Computed values

When a neutral vacancy on the B sublattice (V(B)) in Ti3B4 (titanium boride) (Immm, No. 71) (Wyckoff 4i, x = 0, y = 0, z = 0.44, boron-rich growth) is calculated with r²SCAN, the formation energy is 3.68 eV.
We ran r²SCAN+rVV10 with HSE06 band edges on antisite Cd on the Sn sublattice (Cd(Sn)) in chalcopyrite cadmium tin phosphide and found that its unpaired electrons (charge 0) is 0.00, its unpaired electrons (charge -1) is 1 and its unpaired electrons (charge -2) is 0.00.
When a Sr substitutional on Ag (Sr(Ag)) in Ag4P2S7 (C2/c, No. 15) (crystallographic site 8f, atomic coordinates (0.04, 0.22, 0.05)) is calculated with r²SCAN with HSE06 band edges, the zero phonon line (hole capture at charge -1) is 1.47 eV, the relaxation energy (hole capture at charge -1) is 0.46 eV, the mean phonon energy (hole capture at charge -1) is 28 meV, the classical barrier to nonradiative capture (hole capture at charge -1) is 0.55 eV, the emission peak if radiative (hole capture at charge -1) is 1.01 eV and the emission width at 300 K (hole capture at charge -1) is 0.38 eV.
We ran HSE06 on a Zn substitutional on Sn (Zn(Sn)) in rutile stannic oxide (P4_2/mnm, No. 136) (remark: the host may rearrange around Zn_Sn(+2)) and found that its net spin moment (charge +2) is 4 μB.
When a neutral Sn vacancy in Ag3SnP7 (P21/m) (Sn-rich) is calculated with r²SCAN, the unrelaxed formation energy is 3.08 eV and the change of net moment is 0.0 μB.
We ran r²SCAN on the (011) surface plane of CoNi2 intermetallic (Immm, No. 71) (terminated by Ni over Co) and found that its moment within spheres of topmost atoms (Ni) is 0.87 μB and its moment within spheres of topmost atoms (Co) is 2.08 μB.
When a F substitutional on S (F(S)) in AgCuIn2S4 (silver copper indium sulfide) (I-42m, No. 121) (growth conditions giving the lowest defect formation energy) is calculated with r²SCAN with HSE06 band edges, the formation energy with Fermi level at valence band top (charge +1) is 0.39 eV, the formation energy with Fermi level at valence band top (charge 0) is 1.46 eV and the formation energy with Fermi level at valence band top (charge -1) is 2.73 eV.
We ran r²SCAN on a neutral O vacancy in GeSi3O8 (P3221) (site 6c at 0.06 0.85 0.56, O-rich) and found that its formation energy is 4.27 eV.
When a Cl substitutional on O (Cl(O)) in gamma-magnesium orthogermanate is calculated with HSE06 (remark: further charges may be stable), the transition level above valence band (+1/-1) is 4.33 eV and the transition level below conduction band (+1/-1) is 0.89 eV.
We ran r²SCAN on the (100) surface plane of SrSc2S4 (strontium scandium sulfide) (Pnma, No. 62) (terminated by Sr over S) and found that its outer atoms move out from slab middle (Sr) is -0.40 Å.
When interstitial Mg (Mg(i)) in corundum-type Mg4Nb2O9 is calculated with r²SCAN with HSE06 band edges (remark: further charges may be stable), the emission width at 300 K (hole capture at charge +1) is 0.43 eV.
When a W substitutional on Nb (W(Nb)) in Au3NbTe4 (gold niobium telluride) (P-43m, No. 215) is calculated with HSE06, the transition level above valence band (+1/0) is 0.93 eV, the transition level below conduction band (+1/0) is 0.65 eV, the transition level above valence band (0/-1) is 1.42 eV and the transition level below conduction band (0/-1) is 0.16 eV.
When the (100) surface plane of Sr2Sn intermetallic (Pnma, No. 62) (terminated by Sr over Sr and 2 Sn, from the bulk band edges) is calculated with r²SCAN, the electron affinity is 1.77 eV.
When antisite Ag on the Mg sublattice (Ag(Mg)) in AgMg2AlSe4 (silver magnesium aluminum selenide) (I-42m, No. 121) (growth conditions giving the lowest defect formation energy) is calculated with r²SCAN+rVV10 with HSE06 band edges, the formation energy with Fermi level at valence band top (charge 0) is 0.72 eV and the formation energy with Fermi level at valence band top (charge -1) is 1.72 eV.
We ran r²SCAN on the (001) surface plane of Sr2MgAu4Al3 intermetallic (P-4m2, No. 115) (terminated by Sr over Au) and found that its work function is 2.06 eV.
When the (100) surface plane of zeolite Li-ABW (LiAlSiO4·H2O) (terminated by O over H2O, from the bulk band edges) is calculated with HSE06, the electron affinity is 1.54 eV.